wurtzite GaN (P63mc), As on N's site next to Mn on Ga's site, charge +2, spin 1, about C3v symmetry, nucleus: Mn with 3 N at 1.80 to 1.81 Å and 1 As at 2.23 Å, part of the defect and with the most spin
functional: PBEsol on HSE06 geometries
remark: not checked against measurements
nuclear quadrupole coupling constant of ⁵⁵Mn: 9.56 MHz

In-doped antipolar orthorhombic Pbca HfO₂ with 6.25% In on the cation sites and 1.56% charge-compensating O vacancies on the O sites, εxx = εyy = +2% referred to the polar phase's (111) plane, this phase's own lowest-energy orientation, one SQS realization, Hf₃₀In₂O₆₃
functional: DFT-LDA
remark: not checked against measurements
total energy relative to the ferroelectric orthorhombic (Pca2_1) film: -10.8 meV per formula unit

diffusion of subsurface O toward the Sc-terminated ScSi(010) surface, b > a > c, O adlayer at 10.3 atoms nm⁻², 6 per cell, its weakest-bound atom from the most stable site 2.15–4.3 Å deep to the most stable site no deeper than 2.15 Å, other adatoms left on the surface
functional: BEEF-vdW + harmonic transition-state theory on rescaled rev-vdW-DF2 geometries and vibrations
remark: not checked against measurements; a whole plane shifted sideways, so it may depend on the slab's size; the saddle leads to a state with a displaced host atom
log₁₀[k(200 °C)/s⁻¹]: 5.3
log₁₀[k(300 °C)/s⁻¹]: 6.6
log₁₀[k(400 °C)/s⁻¹]: 7.5

scission of surface-bound CH₃OH into surface-bound CH₃ and OH on Mo(110) predosed with O to 10.7 atoms/nm², 1.12 nm² surface supercell
functional: rev-vdW-DF2
remark: this method missed its lab check on clean surfaces' barriers; the layer has a lower arrangement that the search missed
activation energy from the adsorbed reactant: 1.34 eV
reverse activation barrier from the separately adsorbed products: 2.71 eV
transition-state level on the energy profile, with the gas-phase reactant as zero: 0.31 eV
ETS(covered) − ETS(clean), both relative to the gas phase: 0.12 eV